Computed values

Q: What does r2SCAN+SOC give for a neutral Al interstitial in La2CuAl3 in P63/mmc (36-atom cell)?
A: The density of electronic states g(E) within roughly 0.4 eV on either side of the Fermi level is 0.492 states/eV per atom.

Q: What does r2SCAN give for Au substituting for Ni (site 7 of 9) in Mn2Fe2Co3Ni9 in Pmm2 (11.1% Au)?
A: The density of electronic states g(E) within roughly 0.4 eV on either side of the Fermi level is 0.557 states/eV per atom, the spin polarization P close to the Fermi level is -44.58 %, the net spin magnetization integrated over the cell is 24.55 μ_B and the maximum site-projected spin moment is 3.733 μ_B.

Q: What does HSE06 give for neutral aluminum on the zirconium site (Al_Zr) (14-fold site) in Zr6FeAl2 in P-62m, No. 189 (27-atom supercell)?
A: The density of electronic states g(E) within roughly 0.4 eV on either side of the Fermi level is 0.727 states/eV per atom.

Q: What does PBEsol give for a neutral fluorine vacancy (V_F) in CuF3 in Im-3, No. 204 (32-atom supercell)?
A: The density of electronic states g(E) within roughly 0.4 eV on either side of the Fermi level is 0.474 states/eV per atom.

Q: What does TM give for a neutral Y vacancy in Y3PtAl3Si2 in P-62m (27-atom cell)?
A: The density of electronic states g(E) within roughly 0.4 eV on either side of the Fermi level is 0.338 states/eV per atom.

Q: What does LDA give for I substituting for Te in MoCu3Te4 in P-43m (1 in 16)?
A: The density of electronic states g(E) within roughly 0.4 eV on either side of the Fermi level is 0.731 states/eV per atom.

Q: What does HSE06 give for a neutral Y interstitial in YPd3Au4 in C2/m (32-atom cell) (remark: doubtful: a label or description may not fit the structure that was computed)?
A: The density of electronic states g(E) within roughly 0.4 eV on either side of the Fermi level is 0.293 states/eV per atom.

Q: What does HSE12 give for Ba2YHfO6 in Fm-3m, No. 225 (remark: doubtful: a missing or small moment may come from starting with too little spin, or none)?
A: The density of electronic states g(E) within roughly 0.4 eV on either side of the Fermi level is 0.532 states/eV per atom.

Task: estimate the AM05 result for lead at the tin position (Pb_Sn) in Y4SnBi2 in I-42d, No. 122 (1 out of 4).
Answer: density of electronic states g(E) within roughly 0.4 eV on either side of the Fermi level 0.877 states/eV per atom

Task: estimate the r2SCAN+SOC result for Nb2Mo2AlC3 in P63/mmc, No. 194.
Answer: density of electronic states g(E) within roughly 0.4 eV on either side of the Fermi level 0.447 states/eV per atom

Task: estimate the PBEsol result for NiCu3Al in Cm.
Answer: density of electronic states g(E) within roughly 0.4 eV on either side of the Fermi level 0.595 states/eV per atom, spin polarization P close to the Fermi level -10.40 % and maximum site-projected spin moment 0.173 μ_B

Task: estimate the PBEsol result for Mo5WIr4Ni2 in Cm, No. 8.
Answer: density of electronic states g(E) within roughly 0.4 eV on either side of the Fermi level 0.813 states/eV per atom and excess enthalpy over a mechanical mixture of P-6m2 Mo3Ir2Ni and P-6m2 W3Ir2Ni 0.116 meV/atom